Computed values

Ba2CuGa3Ge4 in P-4m2 was studied in HSE06, where its ΔHf equals -0.38 eV atom⁻¹.
Pt2MgGa2 in Cm, no. 8 was studied in SG4, where its calculated electronic band gap equals 0.00 eV.
Fe-site Be in L12 Fe3Ga in Pm-3m, no. 221 (16.7% Be) was studied in r2SCAN, where its DOS near EF (about ±0.4 eV) equals 0.463 states/eV per atom, its DOS spin polarization near EF equals -23.59 %, its total spin magnetic moment of the cell equals 11.65 μ_B and its maximum site-projected spin moment equals 2.478 μ_B.
La substituting for Sr (next to 3 Au and 4 Cu) in Sr2AuCu in P21/m (1 in 16) was studied in r2SCAN, where its DOS near EF (about ±0.4 eV) equals 0.546 states/eV per atom.
Cs2BaZnCdS4 in Cm, no. 8 was studied in MS-B86bl (remark: doubtful: it includes the strain energy of another functional's geometry), where its Cs2BaZn2S4–Cs2BaCd2S4 mixing energy (C2/m endmembers as reference) equals 9.237 meV per atom.
Fe-site Pb in KFeO2 (potassium ferrite) in I-42d, no. 122 (1 in 8) was studied in PBEsol+SOC, where its total spin magnetic moment of the cell equals 3.993 μ_B, its maximum site-projected spin moment equals 3.465 μ_B and its largest single-atom μ_orb (magnitude) equals 0.020 μ_B.
Within MACE-MPA-0 (machine-learned potential), a neutral Li interstitial in In5AlSb6 in P3m1, no. 156 (36-atom cell, from the pure elements) is found to have an energy of formation of -0.24 eV.
Pt7SnSb2 in I4/mmm was studied in PET-OMat-S (machine-learned potential) (remark: without LO-TO splitting), where its highest Γ-point phonon frequency equals 202 cm⁻¹.
Within PET-OMat-S (machine-learned potential), the (100) surface of TaZn8 in I4/mmm (8.2 Å film) is found to have a surface energy of 0.78 J/m2.
Within HSE06, the (10-11) face of Mg4Au2In in R-3m, no. 166 (4.0 Å film) (remark: doubtful) is found to have a DOS near EF (about ±0.2 eV) of 0.304 states/eV per atom.
Within PBEsol, CaRu4Ge6 in I-42m is found to have a Hill shear modulus of 64.82 GPa, a VRH-averaged elastic modulus E of 169.6 GPa, a C11 of 217.5 GPa, a C12 of 107.0 GPa, a C13 of 107.9 GPa and a C33 of 245.3 GPa.
O-site N in Pb2OClI in C2/m, no. 12 (1 in 6) was studied in HISS, where its calculated electronic gap between occupied and empty levels equals 1.912 eV, its total spin magnetic moment of the cell equals 1 μ_B and its maximum site-projected spin moment equals 0.709 μ_B.
Within r2SCAN, the (0001) face of Pd2TeSe6 in P-31m, no. 162 (14.5 Å film) is found to have a DOS near EF (about ±0.2 eV) of 0.326 states/eV per atom.
The (100) face of AgCuTeO in P4/nmm, no. 129 (3.8 Å film) was studied in MACE-MPA-0 (machine-learned potential), where its surface energy equals 0.28 J/m2.
The (11-20) face of SrPdNiZn in R3m, no. 160 (8.5 Å film) was studied in N12, where its calculated electronic band gap equals 0.00 eV.
BaNbRhAs2 in I-4m2 was studied in PBEsol, where its DOS near EF (about ±0.2 eV) equals 0.776 states/eV per atom, its Hill shear modulus equals 22.43 GPa, its VRH-averaged elastic modulus E equals 61.33 GPa, its C11 equals 108.0 GPa, its C12 equals 81.75 GPa and its C13 equals 59.61 GPa.
The (110) face of Pd3NiCu2 in P4/mmm, no. 123 (4.1 Å film) was studied in PBEsol, where its E_vac − EF equals 5.15 eV.
Within TPSS, a free-standing 2D crystal of Pb2HgO2Cl2 in C2/m, no. 12 (1 layer) is found to have an IP of 6.06 eV.
Y-site Hf (site 1 of 3) in Y6NiI10 in P-1, no. 2 (1 in 12) was studied in PBEsol, where its substitution energy equals 1.84 eV.
Within WC, the (11-20) face of MgZn2N2 in P-3m1, no. 164 (5.0 Å film) is found to have an E_vac − EF of 4.51 eV.
Experimentally, bulk AlSb (zincblende, F-43m) has a smallest direct gap of 2.32 eV (77 K, optical). Within HSE06, the (101) face of AlSb (aluminum antimonide) in P42/mnm, no. 136 (11.3 Å film) is found to have a calculated Eg^dir of 1.816 eV.
Within r2SCAN, the (100) face of V3Mo3Al in P-1, no. 2 (10.2 Å film) is found to have a DOS near EF (about ±0.2 eV) of 0.772 states/eV per atom.
In7Sn2 in P-31m, no. 162 was studied in MS-PBEl (remark: doubtful), where its DOS near EF (about ±0.4 eV) equals 0.460 states/eV per atom.
Within PBEsol, Ru3CuAl2 in P-3m1, no. 164 is found to have an atomic volume of 12.9 Å^3/atom.